First-principles data

compound & case & theory & remark & ¹¹⁵In NQCC (C_Q) [MHz] \\
\hline
a-InZnO (In:Zn = 1:1) & In atom (bonded to 5 O; 3.18 Å from the defect) at interstitial H (charge +1; as a hydroxyl; nearest metals Zn at 2.5 Å, Zn at 2.6 Å, Zn at 2.6 Å, In at 2.6 Å and In at 2.8 Å) & LAK on r²SCAN geometries & such values missed their lab check, which had only other elements; a learned potential made the glass & -139 \\